Simulation summary

DFT-r2SCAN predicts that Zr2Co2Si (space group Cmmm) has a magnon bandwidth W of 838 meV, a spin-wave velocity v_sw (maximum) of 160 km/s and a minimum magnon velocity v_min of 78 km/s. DFT-r2SCAN gives Mg6ZnCrO8 (space group P4/mmm) a magnon bandwidth W of 132 meV, a D_sw of 102 meV Å² and an A_ex of 1.1 pJ/m. DFT-r2SCAN predicts that LaZn₃Ti₄O₁₂ (space group Im-3, #204) has a magnon bandwidth W of 553 meV. DFT-r2SCAN gives Zr₂MnAu (space group P4/mmm, #123) a magnon bandwidth W of 575 meV, a D_sw of 991 meV Å² and an A_ex of 9.8 pJ/m. DFT-r2SCAN predicts that Zr2MnZn (space group P4/mmm) has a magnon bandwidth W of 387 meV, a D_sw of 1520 meV Å² and an A_ex of 15 pJ/m. DFT-r2SCAN gives SrFe12O19 (space group P63/mmc) a magnon bandwidth W of 185 meV. DFT-r2SCAN gives Y₁₂Co₆Ga (space group Im-3, #204) a magnon bandwidth W of 367 meV. DFT-r2SCAN gives SrMg14MnO16 (space group Pmmm) a magnon bandwidth W of 18 meV and a spin-wave velocity v_sw (maximum) of 12 km/s. DFT-r2SCAN predicts that Ba4Rh3Cu (space group Pmm2) has a magnon bandwidth W of 508 meV. DFT-r2SCAN predicts that Sr₂La₆Cu₇FeO₂₀ (space group Pm, #6) has a magnon bandwidth W of 483 meV. DFT-r2SCAN predicts that Y3Fe5O12 (space group Ia-3d) has a magnon bandwidth W of 125 meV. DFT-r2SCAN predicts that TiVAl (space group P6₃/mmc, #194) has a magnon bandwidth W of 569 meV. DFT-r2SCAN gives ordered spinel lithium ferrite a magnon bandwidth W of 180 meV. DFT-r2SCAN gives Zr3Fe2Pd (space group P4/mmm) a magnon bandwidth W of 393 meV, a spin-wave velocity v_sw (maximum) of 19 km/s and a minimum magnon velocity v_min of 12 km/s. DFT-r2SCAN predicts that Ba2NiPaO6 (space group Fm-3m) has a magnon bandwidth W of 395 meV, a D_sw of 2120 meV Å² and an A_ex of 5.8 pJ/m. DFT-r2SCAN predicts that MgTiCo₂ (space group P4/mmm, #123) has a magnon bandwidth W of 421 meV and a spin-wave velocity v_sw (maximum) of 100 km/s.